MgZn3Te4 (space group Cm) by GGA-PBE => crystal density 4.927 g/cm3, mean nearest-neighbour distance 2.694 Å, lattice parameter a 16.43 Å, b 4.418 Å, cell parameter along the c axis 7.664 Å, lattice angle β of the conventional cell 117.7 deg
WMoTe4, sheet, -1.5% uniaxial strain in its plane, at right angles to a shortest lattice vector by GGA-PBE => E_vac − E_VBM 4.7 eV
NbW2Mo (space group C2/m), C2/m order with 44% unlike pairs by GGA-PBE (remark: doubtful: it includes the strain energy of another functional's geometry) => relative energy E_rel (reference: P2/m ordering) 0.305 meV/atom
NaLaTi2O6 (space group Amm2), -2.4% isotropic strain within the (010) plane by SevenNet-0+D3(BJ) (machine-learned potential) => volume per atom 11 Å³ per atom